Calculated properties

When an ordered monolayer of the thiol C6HF5S (R-SH → RS* + H*, R = pentafluorophenyl, H* on a surface anion) on adsorbate-free AlN(10-10) (4.32 molecules per nm², 2 per cell) is calculated with r²SCAN+rVV10 on rev-vdW-DF2 geometries (remark: not checked against measurements), the reaction energy per molecule relative to the uncoated surface and gas-phase molecules (negative = favorable) is -3.41 eV. When an ordered monolayer of the thiol C4H10S (R-SH → RS* + ½ H2, R = butyl) on bare Cu(110) (5.58 molecules per nm², 1 per cell) is calculated with rev-vdW-DF2 (remark: not checked against measurements; without the metal adatoms that real thiolates bind; a thicker slab binds a little more weakly), the reaction energy per molecule relative to the uncoated surface and gas-phase molecules (negative = favorable) is -1.75 eV and the reaction energy per unit area relative to the uncoated surface and gas-phase molecules (negative = favorable) is -9.8 eV/nm². When an ordered monolayer of the thiol C11H24S (R-SH → RS* + H*, R = undecyl, H* on a surface anion) on bare wurtzite ZnO(10-10) (4.47 molecules per nm², 3 per cell) is calculated with rev-vdW-DF2 (remark: not checked against measurements), the reaction energy per molecule relative to the uncoated surface and gas-phase molecules (negative = favorable) is -2.58 eV and the reaction energy per unit area relative to the uncoated surface and gas-phase molecules (negative = favorable) is -11.5 eV/nm². We ran optB88-vdW on rev-vdW-DF2 geometries on an ordered monolayer of the carboxylic acid C12H25NO2 (R-COOH → RCOO* + ½ H2, R = 11-aminoundecyl) on bare (111)-oriented rhodium surface (4.02 molecules per nm², 1 per cell) (remark: not checked against measurements) and found that its reaction energy per molecule relative to the uncoated surface and gas-phase molecules (negative = favorable) is -2.31 eV. We ran BEEF-vdW on rev-vdW-DF2 geometries on an ordered monolayer of the carboxylic acid C7HF5O2 (R-COOH → RCOO* + ½ H2, R = pentafluorophenyl) on adsorbate-free RuAl(110) (2.66 molecules per nm², 1 per cell) (remark: not checked against measurements; r2SCAN+rVV10's magnetism here may be an artefact) and found that its reaction energy per molecule relative to the uncoated surface and gas-phase molecules (negative = favorable) is -1.35 eV and its work function Φ of the uncoated substrate is 4.91 eV. We ran r²SCAN+rVV10 on rev-vdW-DF2 geometries on an ordered monolayer of the phosphonic acid C11H25O3P (R-PO(OH)2 → RPO3H* + H*, R = undecyl, H* on a surface anion) on unpassivated (110) face of rutile-structured SnO2 (2.33 molecules per nm², 1 per cell) (remark: not checked against measurements; sensitive to the slab's thickness; protons moved, so the layer isn't quite the equation's product) and found that its reaction energy per molecule relative to the uncoated surface and gas-phase molecules (negative = favorable) is -5.03 eV. When an ordered monolayer of the alcohol C10H5F17O (R-OH → RO* + H*, R = 1H,1H,2H,2H-perfluorodecyl, H* on a surface anion) on bare tetragonal SrTiO3(001), TiO2-ended (3.3 molecules per nm², 1 per cell) is calculated with r²SCAN+rVV10 on rev-vdW-DF2 geometries (remark: not checked against measurements), the reaction energy per molecule relative to the uncoated surface and gas-phase molecules (negative = favorable) is -2.36 eV. When an ordered monolayer of the sulfonic acid C18H38O3S (R-SO3H → RSO3* + H*, R = octadecyl, H* on a surface anion) on uncovered β-Ga2O3 (010) surface (1.46 molecules per nm², 1 per cell) is calculated with r²SCAN+rVV10 on rev-vdW-DF2 geometries (remark: not checked against measurements; the uncoated surface has a lower, rebuilt form), the reaction energy per molecule relative to the uncoated surface and gas-phase molecules (negative = favorable) is -5.09 eV.